First-principles data

1. corundum (Al2O3), Ga–La defect pair (Ga_Al–La_Al), charge +1, spin 1/2, about C1 symmetry, nucleus: Al with 6 O at 1.79 to 2.04 Å, 2.0 Å from the atom with the most spin: PBEsol on HSE06 geometries (remark: the isotropic part lacks core polarization) ²⁷Al Fermi contact coupling A_iso -10.8 MHz, ²⁷Al anisotropic hyperfine constant b (A∥ = a + 2b) 0.59 MHz